1. Sc2CoP in Amm2: r2SCAN mean atomic volume 16.7 Å³/atom
2. orthorhombic Ni3Co5 in Cmmm: r2SCAN mean atomic volume 10.7 Å³/atom